DFT results

ωB97X-D3(BJ) run on gaseous PtMe(cod)⁻, singlet, rearranged, anion of: (1,5-cyclooctadiene)(methyl)platinum finished: shortest Pt-C distance = 2.068 Å
ωB97X-D3(BJ) run on gaseous PtMe(cod)⁺, singlet, cation of: (1,5-cyclooctadiene)(methyl)platinum finished: shortest Pt-C distance (center to ligand) = 2.011 Å, longest Pt-C distance (center to ligand) = 2.331 Å, C-Pt-cod angle = 141 degrees
ωB97X-D3(BJ) run on gaseous Pt(C2H4)(CO)3, name: tricarbonyl(ethylene)platinum finished: shortest Pt-C distance (center to ligand) = 1.949 Å, longest Pt-C distance (center to ligand) = 2.310 Å, smallest C-Pt-C angle = 108 degrees, largest C-Pt-C angle = 113 degrees, smallest C-Pt-C2H4 angle = 101 degrees, largest C-Pt-C2H4 angle = 111 degrees
ωB97X-D3(BJ) run on gaseous Pt(C2H4)(CO)2⁻, doublet, anion of: dicarbonyl(ethylene)platinum finished: shortest Pt-C distance (center to ligand) = 1.911 Å, longest Pt-C distance (center to ligand) = 2.124 Å, C-Pt-C angle = 112 degrees, C-Pt-C2H4 angle = 124 degrees
ωB97X-D3(BJ) run on gaseous Pt(C2H4)(CO)2, name: dicarbonyl(ethylene)platinum finished: shortest Pt-C distance (center to ligand) = 1.938 Å, longest Pt-C distance (center to ligand) = 2.127 Å, C-Pt-C angle = 109 degrees, smallest C-Pt-C2H4 angle = 125 degrees, largest C-Pt-C2H4 angle = 126 degrees
PBE0-D3(BJ) run on gaseous Pt(MeCp)(CH3)3 finished: shortest Pt-C distance (centre to ligand) = 2.052 Å, longest Pt-C distance (centre to ligand) = 2.33 Å, intrinsic atomic orbital charge on the central Pt = 1.02 e, Bader charge on the central Pt = 0.53 e
ωB97X-D3(BJ) run on gaseous Pt(CO)4⁻, doublet, in loosely held pieces, anion of: tetracarbonylplatinum finished: shortest Pt-C distance = 1.905 Å
PBE0-D3(BJ) run on gaseous Pt(EtCp)2 finished: shortest Pt-C distance (centre to ligand) = 2.100 Å, longest Pt-C distance (centre to ligand) = 2.785 Å, intrinsic atomic orbital charge on the central Pt = 0.63 e, Bader charge on the central Pt = 0.28 e
ωB97X-D3(BJ) run on gaseous Pt(MeCp)Me⁻, doublet, rearranged, anion of: methyl(methylcyclopentadienyl)platinum finished: shortest Pt-C distance = 2.068 Å
ωB97X-D3(BJ) run on gaseous PtCp(OH)⁺, doublet, cation of: (cyclopentadienyl)(hydroxo)platinum finished: shortest Pt-C distance (center to ligand) = 2.152 Å, longest Pt-C distance (center to ligand) = 2.303 Å, Pt-O distance = 1.856 Å, Cp-Pt-O angle = 164 degrees